Calculated properties

zirconium palladium sulfide (Zr2PdS6) (P-1) | MS1 | conduction-band effective mass: 0.38 mₑ
Al2InP2As (P6_3mc) | MGGAC | conduction-band effective mass: 0.37 mₑ
ordered Zn0.25Cd0.75S0.25Se0.25Te0.5 (Pm) | DFT (PBEsol) | conduction-band effective mass: 0.06 mₑ
Ga3SeS2 (Cm), sheet, 1 layer | r2SCAN+D3(BJ) | conduction-band effective mass: 0.21 mₑ
ZrS2 (R-3m), sheet, 1 layer | DFT (LDA) | conduction-band effective mass: 0.43 mₑ
WMo3Se4Te4 (Cm) | HLE16 (remark: doubtful) | conduction-band effective mass: 0.80 mₑ
ordered Hf0.8Zr0.2S0.8Se1.2 (Cm) | DFT (LDA) (remark: doubtful) | conduction-band effective mass: 0.52 mₑ
RbAuS2 (P4/mbm) | DFT (PBEsol) | conduction-band effective mass: 0.63 mₑ
mercury(II) selenide (Pnma), sheet, layer count 3 | rev-vdW-DF2 | conduction-band effective mass: 0.14 mₑ
In4Al2P3As3 (R3) | DFT (LDA) | conduction-band effective mass: 0.05 mₑ
rubidium gold iodide (Rb3AuI2) (I4/mmm) | WC | conduction-band effective mass: 0.54 mₑ
Cs2SeTeS (Cc) | DFT (r2SCAN) | conduction-band effective mass: 0.56 mₑ
SnPb4SSe4 (C2/m) | HISS (remark: doubtful) | conduction-band effective mass: 0.15 mₑ
potassium metatantalate (Amm2) | HSEsol | conduction-band effective mass: 0.39 mₑ [expt.: KTaO3 (phase not stated): electron mass 0.8 m_e (n-type, slightly oxygen-deficient, from transport, transport measurements)]
Te2Se (P6_3mc) | r2SCAN+D3(BJ) | conduction-band effective mass: 0.12 mₑ
Sn3SiS6 (R3) | DFT (LDA) | conduction-band effective mass: 0.31 mₑ
AgLiSb2O4 (Pm) | DFT (r2SCAN) | conduction-band effective mass: 1.13 mₑ
BaSeP2O8 (C2/m) | DFT (r2SCAN) (remark: doubtful) | conduction-band effective mass: 1.03 mₑ
In5P2As3 (I-4m2) | r2SCAN+D4 | conduction-band effective mass: 0.03 mₑ
ordered Hf0.5Zr0.5H2S2 (C2/m) | DFT (LDA) | conduction-band effective mass: 0.45 mₑ
strontium lutetium oxide (Sr3Lu4O9) (R32) | BEEF-vdW | conduction-band effective mass: 0.44 mₑ
Ga4NP2Sb (Fmm2) | DFT (r2SCAN) (remark: doubtful) | conduction-band effective mass: 0.19 mₑ
CsKTi2O12I2 (C2) | DFT (PBEsol) | conduction-band effective mass: 0.77 mₑ
TeSe3O8 (C2) | DFT (r2SCAN) (remark: doubtful) | conduction-band effective mass: 1.99 mₑ
ordered Sn0.5Ge0.5Se0.625Te0.375 (Pm) | TPSS | conduction-band effective mass: 0.22 mₑ
Sr2Ba2SO3 (I4/mmm) | LDA (VWN) | conduction-band effective mass: 0.47 mₑ
Bi2S2Te (R-3m) | r2SCAN+D3(BJ) | conduction-band effective mass: 0.19 mₑ
HfS2 (R-3m), sheet, 3 layers | HSE12 | conduction-band effective mass: 0.42 mₑ
ordered Cd0.8Zn0.2Se0.1S0.7Te0.2 (C2) | DFT (PBEsol) | conduction-band effective mass: 0.08 mₑ
ordered Mg0.5Hg0.5Te (I-42d) | r2SCAN+D3(BJ) | conduction-band effective mass: 0.13 mₑ
ordered ZrS1.75Se0.25 (Cm) | r2SCAN+D3(BJ) (remark: doubtful) | conduction-band effective mass: 0.65 mₑ
copper aluminium ditelluride (Pm) | r2SCAN+D3(BJ) | conduction-band effective mass: 0.50 mₑ